* Mg₃NiAg₂In₃ (space group P-62m): r²SCAN reflectivity (450 nm) 74 %, reflectivity (550 nm) 70 %, reflectivity (633 nm) 66 %, reflectivity (650 nm) 65 %